DFT results

crystal; symmetry; method; bulk modulus [GPa]
ordered GaP₀.₂₅As₀.₂₅Sb₀.₅; #25; PBEsol+D4+SOC; 65